formula  space group  functional  mean electron mass [m_e]
RhAsSe  P2$_{1}$3, cubic  r2SCAN  0.67